Simulation summary

Task: estimate the r2SCAN+rVV10 result for CsMgSb in P63/mmc.
Answer: theoretical E_g (direct) 1.25 eV

Q: What does DFT-r2SCAN give for HfGe in Fm-3m?
A: The volume per atom is 19.8 Å³/atom.

Q: What does r2SCAN+rVV10, for the best-conducting or the mean polarisation give for BaGeH in Cmcm?
A: The photon energy at which the interband ε_2 reaches 1 for the best-conducting or the mean polarization is 0.55 eV and the lowest plasmon energy ħω_p (highest-conductivity or averaged polarization) is 1.40 eV.

Q: What does r2SCAN+rVV10 give for ZnBe2I4Br2 in Ibam?
A: The theoretical E_gap is 3.76 eV.

Task: estimate the DFT-PBEsol result for NaCu2Si in R-3m.
Answer: electrical resistivity due to phonon scattering at 300 K along the least resistive direction 7.32 μΩ-cm, ratio of the resistivity along the least conductive direction to that along the most conductive 7.25, resistivity due to phonon scattering at 77 K, calculated with Ziman's formula 1.83 μΩ-cm, relative temperature coefficient of the electron-phonon resistivity, d(ln ρ)/dT, at 300 K 0.36 % per K, electron momentum relaxation time at 300 K (Drude model) 13.3 fs and plasma frequency (PBEsol) 5.99 eV

Q: What does isotropic Eliashberg theory in r2SCAN give for Tb3As2S in Immm?
A: The isotropic Migdal–Eliashberg critical temperature is 0.0 K.

Q: What does r2SCAN+D4 give for Nb2TeO7 in P21/c?
A: The volume per atom is 12.6 Å³/atom.

Q: What does r2SCAN+rVV10 with independent particles and r2SCAN+rVV10's gap give for Ag2BaSe2 in P-3m1?
A: The ε_∞ (IPA) is 7.58 and the variation of the optical absorption onset with polarisation is 0.15 eV.